First-principles data

Q: What does scalar-relativistic PBE0 give for a neutral Ar atom interacting with a neutral Bi atom in vacuum (lowest electronic state found, relative to the separate atoms) (remark: not checked against measurements)?
A: The pair interaction energy at an interatomic distance of 0.3 Å is 8649.8 eV, the pair interaction energy at an interatomic distance of 0.35 Å is 5845.1 eV, the pair interaction energy at an interatomic distance of 0.4 Å is 4061.3 eV, the pair interaction energy at an interatomic distance of 0.45 Å is 2894.1 eV, the pair interaction energy at an interatomic distance of 0.5 Å is 2121.2 eV and the pair interaction energy at an interatomic distance of 0.6 Å is 1219.7 eV.

Task: estimate the transition-state theory on r²SCAN+rVV10 result for the reaction Hf(OtBu)4 → C16H35HfO4* + H* (by C-H scission; Hf(OtBu)4 = tetrakis(tert-butoxo)hafnium) at a full inhibitor layer of pyridine (bound by pyridine → pyridine*; 2.5 per nm²), less one molecule per cell, on clean ruthenium (0001) surface (1.57 nm² cell, gas at 10 Pa) (remark: not checked against measurements; with estimated vibrations).
Answer: k_B T² d ln k/dT for the reaction from the adsorbed state at 250 °C 0.57 eV, log₁₀ of the Arrhenius prefactor for the surface reaction starting from the adsorbed state, in s⁻¹, at 250 °C 12.7, log10 of the first-order rate constant for reaction of the adsorbed species, in s⁻¹, at 250 °C 7.2, log10 of the reverse rate constant in s⁻¹ at 250 °C 3.7 and log10 of the reaction probability at 250 °C -3.0

Task: estimate the r2SCAN result for O solute in the Σ19 (331)/[1-10] symmetrical tilt grain boundary of fcc Cu (most stable site, one solute atom per 1.11 nm²).
Answer: solute-to-nearest-Cu distance for the O solute 2.01 Å, Q_Bader(O solute) -1.11 e and volume of the Voronoi polyhedron around the O solute 9.2 Å3

Q: What does r2SCAN give for Hf_Si in quartz (SiO2) [#154] (in its lowest form at each charge) (remark: not checked against measurements)?
A: The lowest principal elastic dipole moment at charge 0 (positive sign: defect expands the lattice) is 0.5 eV, the intermediate principal elastic dipole component, charge 0 (sign convention: positive = expansive) is 5.1 eV and the elastic dipole tensor, max. principal value (q = 0, > 0 for expansion) is 9.9 eV.

Task: estimate the transition-state theory with Eckart tunneling on ωB97M-V//ωB97X-D3(BJ) result for the homogeneous gas reaction IrCl(CO)3 + H → Ir(CO)3 + HCl (abstraction by H) (remark: not checked against measurements; overstated, as the saddle lies below the reactants; strong spin-orbit coupling is left out).
Answer: high-pressure-limit log₁₀(reaction efficiency per collision) at 100 °C 0.0, high-pressure-limit log₁₀(reaction efficiency per collision) at 200 °C -0.1, high-pressure-limit log₁₀(reaction efficiency per collision) at 300 °C -0.3 and high-pressure-limit log₁₀(reaction efficiency per collision) at 400 °C -0.5

Task: estimate the ωB97M-V//ωB97X-D3(BJ) result for the gas-phase dissociative electron attachment e⁻ + Zr(NEtMe) → Zr⁻ + NEtMe (remark: not checked against measurements; a ground state's spin is unsure; an atom's spin-orbit lowering may be too small).
Answer: thermochemical threshold E_th(0 K) 3.09 eV

Task: estimate the ωB97M-V//r²SCAN+rVV10 result for the reaction O-H* + Ru(EtCp)(dmpd) → O-Ru(EtCp)* + Hdmpd (first ligand exchange; dmpd = 2,4-dimethylpentadienyl) on hydroxylated monoclinic HfO2(-111), with 2.3 terminal OH and 2.3 bridging OH per nm² (1.31 nm² cell) (remark: r2SCAN+rVV10 missed its lab check on barriers; the saddle may be that of another motion).
Answer: activation energy with respect to the adsorbed reactant 1.41 eV, ΔE‡ measured from the infinitely separated reactants 0.23 eV, energy barrier of the reverse surface reaction, from adsorbed products 0.63 eV and overall kinetic barrier for reaction and desorption (largest cumulative climb between any state and a later one) 2.39 eV

Task: estimate the LAK on r²SCAN geometries result for a Ga atom (neighbours O at 1.78, 1.84, 1.92 and 1.93 Å; nearest metal Ga at 2.73 Å; 2.01 Å from the defect) at an O vacancy (charge +2; the missing O was bonded to 1 Ga and 2 Zn; nearest metals Ga at 2.0 Å, Ga at 3.0 Å, Zn at 3.0 Å, Zn at 3.0 Å and Ga at 3.1 Å) in amorphous InGaZnO4 quenched at 270 K/ps (remark: such values missed their lab check; a learned potential made the glass; includes a lasting rearrangement of the glass).
Answer: ⁷¹Ga NMR quadrupolar coupling parameter C_Q 27.2 MHz and EFG asymmetry parameter η 0.68

Q: What does LAK on r²SCAN geometries give for an In atom (with a share of the trapped electrons; neighbours O at 2.19, 2.28, 2.39 and 2.47 Å; nearest metal In at 2.80 Å; 2.52 Å from the defect) at interstitial H (charge -1; as a hydroxyl; nearest metals Zn at 2.2 Å, In at 2.5 Å, In at 2.6 Å, Ga at 2.7 Å and Zn at 2.7 Å) in amorphous indium gallium zinc oxide with an atomic ratio of In:Ga:Zn = 2:2:1 (remark: such values missed their lab check, which had only other elements; a learned potential made the glass; metals trap two of the electrons, and in HSE06 such forms are almost never as stable as charge +1; includes a lasting rearrangement of the glass; the sign means little, as η is near 1)?
A: The C_Q(¹¹⁵In) is 278 MHz and the EFG asymmetry parameter η is 0.96.

Task: estimate the r²SCAN with spin–orbit coupling + Boltzmann transport with a constant mean free path result for LiCa2Ge3 [Pnnm] (r2SCAN structure, axes c < a < b) (remark: the same calculation in r2SCAN missed its lab check; so anisotropic that a polycrystal's value can lie far from the mean; numerically unsure, as it hardly conducts in one direction).
Answer: ordinary R_H at 295 K (H ∥ a, low-field limit, negative if electron-like) 0.786 ×10⁻¹⁰ m³/C, ordinary R_H at 295 K (H ∥ b, low-field limit, negative if electron-like) 13.8 ×10⁻¹⁰ m³/C, ordinary part of the weak-field Hall coefficient at 295 K for H//c (R_H < 0 if electron-like) 12.7 ×10⁻¹⁰ m³/C and ordinary Hall coefficient R_0 in the weak-field limit at 295 K, averaged over directions (negative for electron-like carriers) 9.11 ×10⁻¹⁰ m³/C

Task: estimate the ωB97X-D3(BJ) result for gaseous CHF2CH2⁺ (singlet, rearranged, cation of: 2,2-difluoroethyl radical).
Answer: C–C distance 1.450 Å, closest C-H distance 1.090 Å and closest C-F distance 1.250 Å

Q: What does r²SCAN+rVV10 give for a free-standing Hf0.5Zr0.5O2 slab (parent phase: antipolar orthorhombic Pbca, orientation: (001), cation layers: 4) (indexed on a 10.0 × 5.2 × 5.1 Å cell, Hf and Zr in alternate planes, bare) (remark: not checked against measurements)?
A: The average Bader charge per cation in cation layer 1 from each surface, both sides averaged is 2.59 e and the average Bader charge per cation in cation layer 2 from each surface, both sides averaged is 2.67 e.

Q: What does ωB97X-D3(BJ) give for gaseous Sn(OAc) (name: (acetato)tin)?
A: The tin–oxygen distance (centre to ligand) is 2.234 Å and the ∠O–Sn–O is 59 °.

Task: estimate the r²SCAN+rVV10//rev-vdW-DF2 result for Mo(N(CH3)2)4 adsorbed on Mo(111) (remark: the same calculation in rev-vdW-DF2 missed its lab check on binding energies).
Answer: harmonic-oscillator adsorption free energy at 10 Pa, 200 °C -2.27 eV, harmonic-oscillator adsorption free energy at 10 Pa, 300 °C -1.91 eV and harmonic-oscillator adsorption free energy at 10 Pa, 400 °C -1.56 eV

Task: estimate the HSE06 ΔSCF on r²SCAN+rVV10 geometries result for a Si atom (in C4H12NSi; bonded to 2 C and N, and to O of the surface) of reacted SiMe2(NMe2)2 (split into C4H12NSi (on Al and O) and C2H6N (on Al)) on clean (0001)-oriented α-Al2O3 surface (coverage 0.73 per nm²) (remark: its lab check passed, but had no case like this; other products may be lower).
Answer: Si 2p3/2 binding energy (referenced to the vacuum level of the adsorbate-free surface, calibrated to one measured line) 106.72 eV

Q: What does transition-state theory on optB88-vdW//r²SCAN+rVV10 give for the reaction [C4H9O3P]H* + MoOCl4 → [C4H9O3P]MoOCl3* + HCl at a full inhibitor layer of butylphosphonic acid (bound by BuPO3H2 → PC4H10O3* + ½ H2; 5.6 per nm²), less one molecule per cell, on clean (100) surface of TiN (1.78 nm² cell, gas at 10 Pa) (remark: not checked against measurements; each molecule is taken to wait as the bound ion; the adsorbed precursor is ionized, so this holds only at about one per cell; with estimated vibrations)?
A: The k_B T² d ln k/dT for the reaction from the adsorbed state at 400 °C is 1.59 eV and the log10 of the first-order rate constant for reaction of the adsorbed species, in s⁻¹, at 400 °C is -1.0.

Task: estimate the scalar-relativistic MP2 result for an isolated pair of neutral N and Mn atoms (lowest electronic state found, relative to the separate atoms) (remark: not checked against measurements).
Answer: pair interaction energy at an interatomic distance of 0.125 Å 8681.8 eV, pair interaction energy at an interatomic distance of 0.15 Å 6328.4 eV, pair interaction energy at an interatomic distance of 0.2 Å 3627.5 eV, pair interaction energy at an interatomic distance of 0.25 Å 2238.0 eV, pair interaction energy at an interatomic distance of 0.3 Å 1471.1 eV and pair interaction energy at an interatomic distance of 0.35 Å 1020.1 eV

Q: What does r²SCAN+rVV10 give for one Ni adatom on free-standing monolayer h-BN carrying a single Stone-Wales defect (at its deepest site) (remark: the atom heals the defect)?
A: The signed height from the midplane of the layer, positive above is 1.80 Å, the Bader effective charge of Ni, positive for electron loss is 0.16 e, the Hirshfeld spin population of Ni, N↑ − N↓ is 0.02 Bohr magnetons, the net spin magnetization is 0 Bohr magnetons and the closest Ni–N distance is 1.84 Å.

Q: What does PBEsol give for layered hexagonal GaN co-doped with 8.33 cat% Ca and 8.33 cat% Zr, held flat (stress-free, one quasi-random Ga40Ca4Zr4N48 cell) (remark: not checked against measurements)?
A: The ΔE vs. wurtzite (B4) is 316.0 meV per formula unit.

Task: estimate the ωB97M-V//r²SCAN+rVV10 with a CCSD(T) cluster correction result for the reaction C2H4(g) → C2H4* (addition to dangling bonds; one C atom bonds to each site) at the two atoms of one dimer (bare Ge and bare Ge) on otherwise Cl-covered Si(001) with a (2×1) reconstruction (2.36 nm² cell) (remark: not checked against measurements).
Answer: ΔE_ads before reaction (negative if bound) -0.97 eV and E_rxn (product vs. separated reactants) -1.75 eV

Task: estimate the HSE06 result for H_i–Si_C in 4H-SiC (4H polytype, charge 0, spin 1/2, on the hexagonal site of C, about Cs symmetry, nucleus: Si with 1 H at 1.66 Å and 4 Si at 2.15 to 2.19 Å, part of the defect, 1.66 Å from the atom with the most spin) (remark: this charge is never the stable one; the isotropic part lacks core polarization).
Answer: A_iso(²⁹Si) -31.7 MHz and ²⁹Si anisotropic hyperfine parameter b (with A∥ = a + 2b) -11.0 MHz

Task: estimate the scalar-relativistic r²SCAN result for a neutral C atom interacting with a neutral Au atom in vacuum (lowest electronic state found, spin-unrestricted).
Answer: ⟨S²⟩ at 0.5 Å 3.76, ⟨S²⟩ at 0.6 Å 3.76, ⟨S²⟩ at 0.7 Å 0.76, ⟨S²⟩ at 0.8 Å 0.76, ⟨S²⟩ at 0.9 Å 0.75 and ⟨S²⟩ at 1 Å 0.75

Q: What does ωB97M-V/SMD//B3LYP-D4 with no outer waters give for [Bi(NH3)(H2O)7]³⁺ + NH3 ⇌ [Bi(NH3)2(H2O)6]³⁺ + H2O in water (remark: this method missed its lab check; the method's mean absolute error on like measurements is 8.1 log units)?
A: The common logarithm of the equilibrium binding constant at 25 °C is 4.7 and the standard Gibbs free energy of reaction at 25 °C is -26.6 kJ/mol.

Q: What does ωB97M-V//ωB97X-D3(BJ) give for gaseous AlCl3(PMe3) (name: trichloro(trimethylphosphine)aluminium)?
A: The Cl 3p contribution to the orbital from which the electron is removed in vertical ionisation is 44 %, the P 3p contribution to the orbital from which the electron is removed in vertical ionisation is 34 %, the C 2p contribution to the orbital from which the electron is removed in vertical ionisation is 7 %, the H 1s contribution to the orbital from which the electron is removed in vertical ionisation is 6 %, the P 3s contribution to the orbital from which the electron is removed in vertical ionisation is 5 % and the root-mean-square orbital radius r_rms of the electron removed by vertical ionization is 2.4 Å.

Q: What does r²SCAN-D4//ωB97X-D3(BJ) give for the gas-phase dissociative ionization e⁻ + n-C4F9 → 1-C4F8⁺ + F + 2 e⁻ (parent molecule: nonafluorobutyl radical) (remark: not checked against measurements)?
A: The thermochemical threshold E_th(0 K) is 12.65 eV.

Task: estimate the LDA result for HfO2 in the tetragonal P42/nmc phase with 6.25% silicon substitution on the cation sublattice (clamped to the polar phase's (111) plane at -1% biaxial strain, in its own lowest orientation, one quasi-random Hf30Si2O64 cell) (remark: not checked against measurements; the tetragonal cell is distorted, and is tetragonal only on average).
Answer: smallest pseudocubic lattice constant 4.996 Å, intermediate edge length of the pseudocubic cell 5.024 Å and largest of the three pseudocubic cell lengths 5.139 Å

Task: estimate the scalar-relativistic r²SCAN result for a neutral Ne atom interacting with a neutral Pt atom in vacuum (lowest electronic state found, spin-unrestricted).
Answer: N↑ − N↓ at 1.4 Å separation 0.00, N↑ − N↓ at 1.5 Å separation 0.00, N↑ − N↓ at 1.6 Å separation 0.00, N↑ − N↓ at 1.8 Å separation 0.00, N↑ − N↓ at 2 Å separation 2 and N↑ − N↓ at 2.2 Å separation 2

Q: What does ωB97M-V/SMD//B3LYP-D4 give for Si–Si bond breaking by NH3 attack on SiH(SiH3)2-SiH3 in water (cluster model for Si) (3 further explicit waters, etchant at 1 mol/L, direct path with no adduct) (remark: this method missed its lab check)?
A: The reactant-complex free energy at 25 °C, referenced to the free reactants is 30.2 kJ/mol, the Gibbs energy of the transition state relative to the separated reactants (Si-N forms, Si-Si breaks and H transfer, 25 °C) is 150.5 kJ/mol and the ΔG of the product complex vs. separated reactants (25 °C) is 12.3 kJ/mol.

Task: estimate the B2GP-PLYP-D3(BJ)//ωB97X-D3(BJ) result for the gas-phase dissociative ionization e⁻ + HfCl3(OMe) → HfCl2(OMe)⁺ + Cl + 2 e⁻ (remark: not checked against measurements).
Answer: thermochemical threshold E_th(0 K) 12.41 eV

Q: What does rev-vdW-DF2 give for CH3F(a) → CH3(a) + F(a) on NiAl(110)-Al/Ni (remark: this method missed its lab check)?
A: The activation barrier relative to the adsorbed reactant is 0.70 eV and the apparent activation barrier, referenced to the gas-phase reactant is 0.45 eV.

Q: What does CCSD(T)//ωB97X-D3(BJ) give for gaseous SiHCl3 (name: trichlorosilane (TCS))?
A: The vertical IE is 11.99 eV, the AIE is 11.44 eV and the EA (adiabatic) is 0.37 eV.

Task: estimate the binary-encounter-Bethe (BEB) theory on Hartree-Fock orbitals with an ωB97M-V threshold result for gaseous Mo(PF3)3 (name: tris(trifluorophosphine)molybdenum) (remark: not checked against measurements; Hartree-Fock's electronic state may differ from DFT's).
Answer: total electron ionization cross section at 10 eV 0.408 Å², total electron ionization cross section at 12 eV 1.25 Å², total electron ionization cross section at 15 eV 2.46 Å², total electron ionization cross section at 20 eV 4.73 Å², total electron ionization cross section at 30 eV 10.6 Å² and total electron ionization cross section at 50 eV 16.8 Å²